* RuZrN₂ (R3̄m): PBE calculated energy band gap 0.39 eV
* GeSiO4 (P21/c), (010) surface, 4.3 Å film: PBEsol γ_surf 1.12 J m-2